phonons alone in r2SCAN, at 300 K run on CeNiBe (P-62m) finished: electronic mean free path ℓ at T = 300 K calculated with r²SCAN = 2.2 nm
phonons alone in r2SCAN, at 300 K run on PtPdLi2 (P-6m2) finished: electronic mean free path ℓ at T = 300 K calculated with r²SCAN = 30.2 nm
phonons alone in r2SCAN, at 300 K run on PdHg4 (Im-3m) finished: electronic mean free path ℓ at T = 300 K calculated with r²SCAN = 10.3 nm
phonons alone in r2SCAN, at 300 K run on Be3IrV2 (R-3m) finished: electronic mean free path ℓ at T = 300 K calculated with r²SCAN = 3.3 nm
phonons alone in r2SCAN, at 300 K run on BeMgSi (P4/nmm) finished: electronic mean free path ℓ at T = 300 K calculated with r²SCAN = 7.7 nm
phonons alone in r2SCAN, at 300 K run on zinc-blende PdH finished: electronic mean free path ℓ at T = 300 K calculated with r²SCAN = 12.8 nm
phonons alone in r2SCAN, at 300 K run on InNi2Y2 (Cmmm) finished: electronic mean free path ℓ at T = 300 K calculated with r²SCAN = 8.6 nm
phonons alone in r2SCAN, at 300 K run on MoP (P-6m2) finished: electronic mean free path ℓ at T = 300 K calculated with r²SCAN = 10.7 nm
phonons alone in r2SCAN, at 300 K run on Al2LiB4 (Immm) finished: electronic mean free path ℓ at T = 300 K calculated with r²SCAN = 39.2 nm
phonons alone in r2SCAN, at 300 K run on Zr2GaN (P63/mmc) finished: electronic mean free path ℓ at T = 300 K calculated with r²SCAN = 6.6 nm
phonons alone in r2SCAN, at 300 K run on rock-salt InTe finished: electronic mean free path ℓ at T = 300 K calculated with r²SCAN = 5.2 nm
phonons alone in r2SCAN, at 300 K run on Nb3N4 (I-4m2) finished: electronic mean free path ℓ at T = 300 K calculated with r²SCAN = 2.3 nm
phonons alone in r2SCAN, at 300 K run on Be3PdNi2 (P4/mmm) finished: electronic mean free path ℓ at T = 300 K calculated with r²SCAN = 19.2 nm
phonons alone in r2SCAN, at 300 K run on Au3Cd (P63/mmc) finished: electronic mean free path ℓ at T = 300 K calculated with r²SCAN = 16.3 nm
phonons alone in r2SCAN, at 300 K run on HoZn (Pm-3m) finished: electronic mean free path ℓ at T = 300 K calculated with r²SCAN = 2.7 nm
phonons alone in r2SCAN, at 300 K run on YMgAl (P-62m) finished: electronic mean free path ℓ at T = 300 K calculated with r²SCAN = 21.1 nm